Calculated properties

r2SCAN meta-GGA predicts that Cu(Mg) Σ11 (332)/[1-10] symmetric tilt grain boundary, fcc Cu host with Mg at the boundary (solute on the Cu site 0.7 Å away from the interface plane, boundary area of 1.20 nm² per solute atom) (remark: this method missed its lab check) has a segregation energy from a substitutional site in bulk Cu (negative if bound) of -0.17 eV.